DFT results

| Crystal | Case | Functional | Remark | Highest Γ-point phonon frequency [cm^-1] |
|---|---|---|---|---|
| SnIn2Te4 | isolated sheet | PET-OMat-S (machine-learned potential) | without LO-TO splitting | 146 |